Within r2SCAN+rVV10, a Cl atom (bonded to Si; accepting an H bond from N; one of 2 alike) of intact adsorbed SiH2Cl2 on AlN(10-10), with one OH on each top Al and one H on each top N (coverage 1.08 per nm²) (remark: the surface is metastable, as it has a lower form) is found to have a bond length d(Cl-Si) of 2.26 angstrom, a d(H···A) of the H-bond accepted from N of 2.48 angstrom and a Δz above the uppermost heavy atom of the adsorbate-free surface of 1.6 angstrom.